Computed values

formula & symmetry & system & method & remark & result \\
\hline
the gas-phase ligand exchange SnCl4 + Ga(CH3)3 → Sn(CH3)Cl3 + Ga(CH3)2Cl & - & - & r²SCAN-D4//ωB97X-D3(BJ) & not checked against measurements & ΔH$_{rxn}$ at 298 K -84.4 kJ mol⁻¹ \\
the reaction Al(CH3CH(CH2)CH3)3Cl* → Al(CH3CH(CH2)CH3)2Cl* + CH3CH(CH2)CH3* on Al/Cu-terminated η2-CuAl(001) (axes b < c < a) & - & - & rev-vdW-DF2 & this method puts whole depositions too far uphill & reaction energy for separately adsorbed reactants and products -0.84 eV \\
Pt_6/θ-TaN(0001) with 1 ML NH occupying the next N sites & - & lowest-energy structure found, unreacted with the surface & r²SCAN+rVV10 & this method missed its lab check; a larger cell may hold a lower, longer shape; rests on an intact structure that is metastable against reacting with the surface; the program warned about an electronic state; the slab's magnetism may be an artefact; an idealized termination & E$_b$/n relative to isolated adatoms (positive = attractive) 1.89 eV; energy required to detach a single atom from the cluster onto the bare surface as an isolated adatom 2.33 eV; E$_{form}$ per atom (vs. bulk metal) 2.23 eV; binding energy per atom relative to free atoms (positive = bound) 3.88 eV; energy required to break up into separate 4- and 2-atom clusters on the surface 3.23 eV; energy required to break up into separate 3- and 3-atom clusters on the surface 2.92 eV \\
Al$_3$Ir & P6$_3$/mmc & O-vacancy pair (O$_{i}$–V$_{Al}$), vacancy on Al Wyckoff site 4f & r²SCAN + defect scattering theory & not checked against measurements; the lattice has imaginary phonons in one or more functionals; may not be converged with the cell's size; a host atom left its site as it relaxed & direction-averaged residual resistivity per atomic percent in the dilute limit 66.6 μΩ cm per at.%; dilute-limit defect resistivity per at.% for current along a 61.5 μΩ cm per at.%; c-axis residual resistivity per atomic percent in the dilute limit 76.7 μΩ cm per at.% \\
gaseous Nb(iPr)F4⁻ & - & doublet, anion of: tetrafluoro(isopropyl)niobium & ωB97X-D3(BJ) & - & maximum F–Nb–F valence angle 178 deg \\
bare TiN (100) substrate & - & surface Ti atom (bonded to 5 N, and to C of the adsorbate; 0.1 Å above the adsorbate-free surface's top heavy atom; one of 2 alike) beside the adsorbed product of the step AlMe2* → AlMe* + Me* (earlier: AlMe3 monomer dissociates at its bond to Me), surface coverage 0.86 nm⁻² & RPBE ΔSCF on r²SCAN+rVV10 geometries & its lab check passed, but had no case like this; the program warned about the relaxation's electronic state; the product may have lower forms & Ti 2p3/2 binding energy shift relative to the substrate peak 0.30 eV \\
amorphous oxide with a metal composition of In:Ga:Zn = 2:1:3 & - & O atom (neighbours Ga at 1.87 Å (which has 4 O), Ga at 1.92 Å (4 O), Zn at 2.00 Å (4 O); 1.8 Å from the defect) at an O vacancy (charge +2; the missing O was bonded to 1 In, 1 Ga and 2 Zn; nearest metals Zn at 2.2 Å, Ga at 2.3 Å, Zn at 2.4 Å, In at 2.6 Å and Zn at 3.4 Å) & LAK ΔSCF on r²SCAN geometries & not checked against measurements; a learned potential made the glass; without the cell's charged background, about 0.2 eV higher per unit of positive charge & XPS chemical shift ΔE$_b$ of the O 1s level relative to its mean in the defect-free film 0.45 eV \\
gold dialuminide (AuAl$_2$) & Fm-3m & substitutional Cu impurity at the Al site (CuAl) & optB86b-vdW on r²SCAN geometries & not checked against measurements & dissolution energy of Cu with elemental bulk Cu and Al as reference states 0.90 eV \\
aqueous [TiF2(OH)2(H2O)2]⁻ & - & octahedral, doublet & ωB97M-V/SMD//B3LYP-D4 with 12 explicit outer waters & - & total intrinsic atomic orbital (IAO) charge on the outer waters -0.31 e \\
protonolysis reaction HfF$_4$ + CH$_3$C(O)OH → Hf(CH$_3$C(O)O)F$_3$ + HF in the gas phase & - & - & CCSD(T)//ωB97X-D3(BJ) & the same calculation in ωB97M-V missed its lab check on activation energies; the saddle lies below the separated products; its basis overbinds saddles with such heavy atoms, so the barrier is probably too low & ΔH‡(298 K) relative to separated reactants on the singlet surface -33.1 kJ mol⁻¹ \\
amorphous oxide with a metal composition of In:Ga:Zn = 1:1:2 & - & O atom (bonded to 2 In and 1 Zn; 3.20 Å from the defect) at an O vacancy with one H 2.4 Å away (charge -1; as H on metal; the missing O was bonded to 1 In, 1 Ga and 2 Zn; the metals nearest to the vacant site are Zn at 1.5 Å, Zn at 1.6 Å, In at 2.0 Å, Ga at 3.0 Å and Ga at 3.6 Å) & LAK on r²SCAN geometries & such values missed their lab check; a learned potential made the glass; it may ionize in a larger cell; metals trap two of the electrons, and in HSE06 such forms are almost never as stable as charge +1; includes a lasting rearrangement of the glass & ¹⁷O quadrupole coupling constant (C_Q) 6.13 MHz \\
Nb_4 cluster on monolayer MoTe$_2$ & - & lowest-energy structure found, unreacted with the surface & DFT-PBEsol & the same calculation in r2SCAN+rVV10 missed its lab check; rests on an intact structure that is metastable against reacting with the surface & E$_b$/n relative to isolated adatoms (positive = attractive) 2.22 eV; energy required to detach a single atom from the cluster onto the bare surface as an isolated adatom 3.05 eV; energy required to break up into separate 2- and 2-atom clusters on the surface 4.29 eV \\
pristine anatase TiO$_2$(101) & - & O atom (bonded to N) of intact adsorbed N2O, surface coverage 0.86 nm⁻² & r²SCAN+rVV10 & - & bonded O–N distance 1.17 Å; vertical distance above the highest heavy atom of the adsorbate-free surface 2.5 Å \\
A-lanthanum sesquioxide & - & substitutional Zr impurity at the La site (ZrLa), 0 charge state, S = 1/2, symmetry close to Cs & PBEsol on HSE06 geometries & this charge is never the stable one & total lanthanum spin population 0.34 electrons; total oxygen spin population 0.41 electrons; total zirconium spin population 0.25 electrons \\
wurtzite gallium mononitride & P6$_3$mc & Be-vacancy pair (BeGa–VGa), charge -2, spin 1, about C1 symmetry, nucleus: Ga with 4 N at 1.92 to 1.95 Å, 3.94 Å from the atom with the most spin & DD-PBE0 on HSE06 geometries & - & ⁶⁹Ga quadrupole coupling constant -10.3 MHz; spin-up minus spin-down electron count in the atom's Voronoi cell -0.002 electrons \\
the aqueous cleavage of the Ge-O bond of Ge(GeH3)3-OH (a cluster model of germanium) by HCl & - & 3 further explicit waters, etchant at 1 mol/L, its parts already together, direct path with no adduct & PBE0-D3(BJ)/SMD//B3LYP-D4 & this method missed its lab check; a deeper minimum may come first, from which it would be higher & overall free-energy barrier ΔG‡ (25 °C, largest climb from the reactants or any earlier minimum) 28.6 kJ mol⁻¹; log10(k$_{Eyring}$/s⁻¹) per bond at 25 °C with 1 mol/L pre-associated etchant 7.8 \\
Ga-Zn-O in the amorphous phase (Ga:Zn at. ratio 2:1) & - & H atom (neighbours Ga at 1.57 Å (which has 3 O); nearest O at 2.73 and 2.74 Å) at interstitial H (charge -1; as H on metal; nearest metals Ga at 1.6 Å, Ga at 2.7 Å, Zn at 2.8 Å, Zn at 3.0 Å and Ga at 3.0 Å) & DFT-r2SCAN & such values missed their lab check, which had only other elements; a learned potential made the glass; usually not the lowest form at this charge; includes a lasting rearrangement of the glass & C_Q(²H) 0.070 MHz; quadrupolar asymmetry parameter η$_Q$ 0.07 \\
gaseous W(CH3)3Br2 & - & - & ωB97X-D3(BJ) & - & dipole moment 0.49 D \\
3C-carborundum & F-43m & Si interstitial (Si$_{i}$), 3C polytype, charge +3, spin 1/2, about C3v symmetry, nucleus: C with 4 Si at 1.82 to 1.90 Å, 3.65 Å from the atom with the most spin, mean of 3 alike & r²SCAN on HSE06 geometries & the cell is far too small for this state & spin-up minus spin-down electron count in the atom's Voronoi cell 0.006 electrons \\
clean Pt(111) & - & Cl atom (in Cl3Si; bonded to Si; one of 2 alike) of reacted SiHCl3 (split into Cl3Si (on Pt) and H (on Pt)), surface coverage 0.94 nm⁻² & PBEsol ΔSCF on r²SCAN+rVV10 geometries & its lab check passed, but had no case like this; other products may be lower & Cl 2p3/2 binding energy (referenced to the Fermi level, calibrated to one measured line) 198.77 eV \\
individual tantalum atom adsorbed on the (110) surface of copper under an equibiaxial compressive strain of 1.5% & - & - & DFT-PBEsol & the same calculation in r2SCAN+rVV10 missed its lab check on metal adatoms; the adatom is metastable, as it's lower once it enters or rearranges the surface; the adatom is partly embedded, or the surface buckles under it & adatom adsorption energy E$_{ads}$ (gas-phase atom as zero, negative if bound) -6.126 eV \\
W(110), with half a layer of O in threefold hollows (2×1) & - & reacted MoO2Cl2 (split into ClMoO2 (on W) and Cl (on W)), coverage 0.88 per nm² & r²SCAN on r²SCAN+rVV10 geometries & other products may be lower & WF after adsorption 5.30 eV \\
AlH2(iPr-amd) adsorbed on Al/Cu-terminated θ-CuAl2(101) & - & iPr-amd: N,N'-diisopropylacetamidinate & RPBE//rev-vdW-DF2 & the same calculation in rev-vdW-DF2 missed its lab check & adsorption energy (negative values indicate binding) 0.25 eV; formation energy relative to Al(s), CH$_4$(g), NH$_3$(g) and H$_2$(g) 8.19 eV \\
near-interface Ga dangling bond (3 × N back bonds) with OH added, SiO$_2$ on polar GaN faces & - & 0.6 Å inside GaN from interface 1, SiO$_2$/GaN on the (0001) Ga face & DFT-HSE06 & one site in one model; one charge is only metastable; a lower structure may be missing; the passivant also bonds to other atoms; this method missed its lab check & (+1/0) charge transition level above the VBM of GaN -0.02 eV \\
Zn_Hf near the a-HfO$_2$/a-InGa$_3$Zn$_2$O$_8$ interface & - & interface 2, 5.6 Å into amorphous HfO$_2$, O coordination 7, Fermi energy at the top of the a-InGa$_3$Zn$_2$O$_8$ valence band, referenced to hcp Zn and hcp Hf & HISS & one site in one model; includes a wider rearrangement of the stack; a hybrid's energy for a metal is a doubtful reference; not checked against measurements & defect formation energy in charge state -2 13.23 eV \\
decomposition of adsorbed SiCl$_4$ to adsorbed SiCl$_3$ and adsorbed Cl on silicon-terminated tetragonal WSi$_2$(112) with 4.8 preadsorbed chlorine atoms per square nanometer & - & 1.24 nm² surface supercell & RPBE//rev-vdW-DF2 & the barrier may be too high, as the path starts above the reactants' lowest state; the surface itself rearranges; the layer rearranges into a higher form than its reference, and a lower one may exist; the reactant is unbound in this method, so this means little & activation energy from the adsorbed reactant 2.99 eV \\
Ga-Zn-O in the amorphous phase (Ga:Zn at. ratio 5:1) & - & Zn atom (neighbours O at 1.94, 1.99, 2.01, 2.04 and 2.41 Å; nearest metal Ga at 2.77 Å; 3.93 Å from the defect) at interstitial H (charge +1; as a hydroxyl; nearest metals Ga at 2.5 Å, Ga at 2.6 Å, Ga at 2.6 Å, Ga at 2.7 Å and Ga at 3.3 Å) & DFT-r2SCAN & not checked against measurements; a learned potential made the glass; includes a lasting rearrangement of the glass; without the cell's charged background, about 0.2 eV higher per unit of positive charge; with the core hole its sign may differ & initial-state Zn 1s core-level binding energy shift relative to the Zn average in the defect-free film -0.50 eV; initial-state Zn 1s core-level binding energy shift relative to the same atom in the defect-free structure -0.60 eV \\
beta-Ga2O3 & C2/m & Ca on Ga's site next to Cl on O's site, charge +1, spin 1/2, on the O site with 3 Ga at a mean 1.91 Å and the Ga site with 6 O at a mean 2.00 Å, about C1 symmetry, nucleus: Ga with 4 O at 1.83 to 1.87 Å, 4.32 Å from the atom with the most spin & r²SCAN on HSE06 geometries & the isotropic part lacks core polarization; in a test radical the isotropic part was over 25% off the all-electron value & isotropic hf interaction constant a of ⁶⁹Ga -10.6 MHz; dipolar hyperfine coupling T(⁶⁹Ga) (A∥ = A$_{iso}$ + 2T) 1.51 MHz \\
wurtzite aluminium nitride & P6$_3$mc & Y-vacancy pair (YAl–VN), charge 0, spin 1/2, about Cs symmetry, nucleus: Al with 3 N at 1.86 to 1.93 Å, 2.98 Å from the atom with the most spin, mean of 2 alike & DFT-HSE06 & the isotropic part lacks core polarization & ²⁷Al principal hyperfine constant A$_{ii}$ (smallest in magnitude) 20.8 MHz; ²⁷Al principal hyperfine constant A$_{ii}$ (middle in magnitude) 24.6 MHz; ²⁷Al principal hyperfine constant A$_{ii}$ (largest in magnitude) 41.4 MHz \\
Si2N2O & Cmc21 & N on O's site next to O on N's site, charge +1, spin 1/2, about C1 symmetry & DD-PBE0 on HSE06 geometries & - & total nitrogen spin population 0.99 electrons; total oxygen spin population 0.01 electrons; total silicon spin population 0.01 electrons \\
vacant O site near the interface of SiO$_2$ on the (110) surface of Si$_{0.75}$Ge$_{0.25}$ strained to Si & - & at a depth of 0.3 Å in amorphous SiO$_2$ from interface 1, 2-fold coordinated by Si & TASK & one site in one model; includes a wider rearrangement of the stack; the same calculation in HSE06 missed its lab check & effective correlation energy U_eff at charge state -1 -1.88 eV \\
amorphous oxide with a metal composition of In:Ga:Zn = 1:2:1 & - & O atom (bonded to 2 In and 1 Ga; 2.31 Å from the defect) at an O vacancy with one H 3.5 Å away (charge -1; as H on metal; the missing O was bonded to 1 In and 2 Ga; the metals nearest to the vacant site are In at 1.5 Å, Ga at 1.7 Å, In at 2.6 Å, Ga at 2.9 Å and Ga at 3.2 Å) & DFT-r2SCAN & not checked against measurements; a learned potential made the glass; metals trap two of the electrons, and in HSE06 such forms are almost never as stable as charge +1; without the cell's charged background, about 0.2 eV higher per unit of positive charge; with the core hole its sign may differ & initial-state O 1s core-level binding energy shift relative to the O average in the defect-free film 0.02 eV; initial-state O 1s core-level binding energy shift relative to the same atom in the defect-free structure -0.17 eV \\